Simulation summary

formula	space group	case	theory	remark	isotropic ¹⁷O hyperfine coupling a [MHz]	axial ¹⁷O hyperfine coupling b (A∥ = a + 2b) [MHz]
quartz (SiO₂)	P3₂21, No. 154	(Mg_{Si}–C_{O}) defect complex, charge 0, spin 1, about C1 symmetry, nucleus: O with 2 Si at 1.61 to 1.62 Å, 2.84 Å from the atom with the most spin	r²SCAN on HSE06 geometries	the ground state is unsure; in a test radical the isotropic part was over 25% off the all-electron value	-7.68	-3.27